Computed values

[LDA on r2SCAN+rVV10 geometries] a shorted capacitor of polar (Pca21) Hf0.5Zr0.5O2 (111) between Ru(0001) electrodes, 6 cation planes thick, ordered alloy, hcp Ru strained to fit the film, abrupt single-domain model, polarization counted from cubic fluorite, with 1/2 O added for each outermost cation at its top interface (remark: not checked against measurements; such voltages were far off in lab checks, mostly with the wrong sign): V_built-in (top-electrode minus bottom-electrode electron barrier, zero electric displacement) = 0.33 V
[RPBE on r2SCAN+rVV10 geometries] a shorted capacitor of polar (Pca21) Hf0.5Zr0.5O2 (001) between Mo(110) electrodes, 8 cation planes thick, ordered alloy, bcc Mo strained to fit the film, abrupt single-domain model, polarization counted from cubic fluorite, with 1/2 H added for each outermost cation at its top interface (remark: not checked against measurements; such voltages were far off in lab checks, mostly with the wrong sign): V_built-in (top-electrode minus bottom-electrode electron barrier, zero electric displacement) = 0.13 V